Computed values

Hf15BaO31 in P1, #1; r²SCAN; electrons per atom (filled shells, Ba 5p) 5.8; band centre from the valence band top (filled shells, Ba 5p) -9.99 eV; electrons per atom (filled shells, Hf 5d) 1.7; band centre from the valence band top (filled shells, Hf 5d) -3.38 eV; electrons per atom (filled shells, O 2p) 5.0; band centre from the valence band top (filled shells, O 2p) -2.39 eV